Computed values

Within RPBE on rescaled r2SCAN geometries, a free-standing [100] NW (diameter 0.47 nm) of HfSi₂ (#63) (wire stoichiometry HfSi₃, 4 atoms in the 1D unit cell) is found to have a DOS at E_F of 0.483 states/(eV atom).

aqueous-phase HF attack cleaving the Sn–N linkage of the Sn(OH)₃-NHSn(OH)₃ cluster representing an oxidized tin nitride surface (3 additional explicit waters, etchant concentration 1 mol/L, via initial coordination of the entering group to the metal) was studied in ωB97M-V/SMD//B3LYP-D4 (remark: this method missed its lab check; the metal has fewer neighbors than in many solids, so may react far more easily than its film; the metal may hold too few waters; ωB97M-V's barriers on metals are below measured ones; forms with a further bridge, which can be much lower, were left out), where its Δ‡G at 25 °C (greatest increase from the reactants or any preceding local minimum) equals 69.3 kJ mol⁻¹ and its log10 of the Eyring rate constant per bond (s⁻¹) at 25 °C and 1 M etchant equals 0.7.

An In atom (bonded to 5 O; to 6 O without the defect; 3.14 Å from the defect) at interstitial H (charge -1; as H on metal; nearest metals Zn at 1.7 Å, Zn at 1.9 Å, In at 2.3 Å, Zn at 2.5 Å and Zn at 3.1 Å) in amorphous oxide with a metal composition of In:Ga:Zn = 5:1:6 was studied in LAK on r2SCAN geometries (remark: such values missed their lab check, which had only other elements; a learned potential made the glass; usually not the lowest form at this charge; includes a lasting rearrangement of the glass), where its quadrupole coupling constant C_Q of ¹¹⁵In equals 190 MHz.

Within r²SCAN, a Zn atom (bonded to 4 O; 3.59 Å from the defect) at an O vacancy (charge +2; the missing O was bonded to 1 In and 3 Zn; nearest metals Zn at 2.5 Å, In at 2.8 Å, Zn at 2.9 Å, Zn at 3.0 Å and Zn at 3.1 Å) in a-InZnO (In:Zn = 1:2) (remark: not checked against measurements; a learned potential made the glass; without the cell's charged background, about 0.2 eV higher per unit of positive charge; with the core hole its sign may differ) is found to have an initial-state contribution to the Zn 1s binding energy shift from the average over Zn atoms in the defect-free film of 0.06 eV and an initial-state Zn 1s core-level shift (CLS) from the same atom's binding energy in the pristine structure of -0.03 eV.

Within G0W0@ωB97X-D3(BJ)//ωB97X-D3(BJ), gaseous Sn(SiMe3)Cl3 (name: trichloro(trimethylsilyl)tin) (remark: not checked against measurements) is found to have an E_B of occupied level 8 (numbered from the HOMO, degenerate levels grouped) of 14.7 eV, an E_B of occupied level 9 (numbered from the HOMO, degenerate levels grouped) of 15.2 eV, an E_B of occupied level 10 (numbered from the HOMO, degenerate levels grouped) of 15.9 eV, an E_B of occupied level 11 (numbered from the HOMO, degenerate levels grouped) of 17.3 eV, an E_B of occupied level 12 (numbered from the HOMO, degenerate levels grouped) of 22.9 eV and an E_B of occupied level 13 (numbered from the HOMO, degenerate levels grouped) of 23.8 eV.

An O atom (bonded to 2 Ga and 1 Zn; 1.74 Å from the defect) at interstitial H (charge -1; as a hydroxyl; nearest metals Zn at 2.4 Å, Zn at 2.5 Å, Ga at 2.6 Å, Ga at 2.7 Å and Zn at 2.7 Å) in a-GaZnO (Ga:Zn = 1:1) was studied in r²SCAN (remark: not checked against measurements; a learned potential made the glass; metals trap two of the electrons; includes a lasting rearrangement of the glass; without the cell's charged background, about 0.2 eV higher per unit of positive charge; with the core hole its sign may differ), where its initial-state contribution to the O 1s binding energy shift from the average over O atoms in the defect-free film equals -0.22 eV and its initial-state O 1s core-level shift (CLS) from the same atom's binding energy in the pristine structure equals 0.15 eV.

Within HSE06 on r2SCAN geometries, an O atom (bonded to 2 In and 1 Ga at 1.87 to 2.09 Å) in amorphous In-Ga-Zn oxide (In:Ga:Zn = 2:1:2) (defect-free, quenched sample 7) (remark: such values missed their lab check; a learned potential made the glass) is found to have a ¹⁷O QCC (C_Q) of 5.28 MHz.

the protonolysis reaction SiBr₃OCH₃(g) + CH₃OH(g) → SiBr₂(OCH₃)₂(g) + HBr(g) was studied in CCSD(T)//ωB97X-D3(BJ) (remark: the same calculation in ωB97M-V missed its lab check on activation energies; its basis overbinds saddles with such heavy atoms, so the barrier is probably too low), where its activation enthalpy at 298 K relative to the separated reactants on the singlet surface equals 51.2 kJ mol⁻¹.

Within r²SCAN, Mo replacing W at the (211) twin in C11b-structured WSi₂ (W-site substitution at the site of greatest compression, GB area per solute 0.85 nm²) (remark: not checked against measurements) is found to have a segregation energy relative to a substitutional site in bulk WSi₂ (negative = favorable segregation) of -0.02 eV.

An F atom (bonded to Mo; F-Mo 1.85 Å; one of 3 alike) of intact adsorbed MoF6 on hydroxylated monoclinic HfO₂(001) surface (7.6 bridging OH/nm²) (at a coverage of 0.95/nm²) was studied in PBEsol ΔSCF on r2SCAN+rVV10 geometries (remark: not checked against measurements; at best metastable, as a reacted form is lower; less sure, as electrons probably drifted into a level that the hole pulls down), where its E_B(F 1s) − E_B(F 1s, F bonded to Mo in MoF₆ gas) equals -3.54 eV.

A Zn atom (bonded to 4 O at 1.91 to 2.01 Å) in amorphous oxide with a metal composition of In:Ga:Zn = 1:4:1 (no defects, quench #3) was studied in HSE06 on r2SCAN geometries (remark: such values missed their lab check; a learned potential made the glass), where its C_Q (e²qQ/h) of ⁶⁷Zn equals -16.8 MHz.

An O atom (bonded to 2 Ga and 1 Zn; 2.66 Å from the defect) at an O vacancy (charge 0; the missing O was bonded to 2 Ga and 1 Zn; nearest metals Zn at 1.3 Å, Ga at 1.6 Å, Ga at 2.8 Å, Ga at 3.2 Å and Ga at 3.5 Å) in amorphous Ga-Zn oxide (Ga:Zn = 2:1) was studied in HSE06 on r2SCAN geometries (remark: such values missed their lab check; a learned potential made the glass; includes a lasting rearrangement of the glass), where its ¹⁷O QCC (C_Q) equals 4.22 MHz.